Simulation summary

formula & symmetry & case & method & remark & defect formation energy [eV] \\
\hline
CoNi$_{2}$Al$_{3}$ & #65 & neutral aluminum vacancy (V$_{Al}$) (next to 2 Co and 6 Ni), 24-atom cell, from the pure elements & PET-OMat-S (machine-learned potential) & - & 2.56 \\
full-Heusler NbFe$_{2}$Al & - & neutral niobium-on-aluminum antisite (Nb$_{Al}$), 32-atom cell, from the pure elements & WC & doubtful: it includes the strain energy of another functional's geometry & 1.70 \\
Ti$_{2}$HfCN$_{2}$ & #156 & neutral boron in an interstitial position (B$_{i}$), 24-atom cell, from the pure elements & LDA & doubtful: it includes the strain energy of another functional's geometry & 2.52 \\
SnGe & #51 & neutral tin vacancy (V$_{Sn}$), 32-atom cell, Ge-rich & RPBE+D3 & doubtful: it includes the strain energy of another functional's geometry & 1.10 \\
WSeTe & #187 & neutral tellurium-on-selenium antisite (Te$_{Se}$), under -0.5% of biaxial strain in the (0001) plane, 24-atom cell, from the pure elements & LDA & doubtful: it includes the strain energy of another functional's geometry & 0.66 \\
In$_{2}$CS & #160 & neutral sulfur vacancy (V$_{S}$), 28-atom cell, from the pure elements & PBEsol & - & 2.39 \\
BaTiO3 & Cmm2 & neutral Ti vacancy, under +2.4% of biaxial strain in the (110) plane, 30-atom cell, from the pure elements & r2SCAN & doubtful: it includes the strain energy of another functional's geometry & 14.44 \\
Sn$_{3}$Si$_{5}$ & #35 & neutral silicon vacancy (V$_{Si}$) (site 3 of 3), 32-atom cell, Si-rich & LDA & doubtful: it includes the strain energy of another functional's geometry & 1.67 \\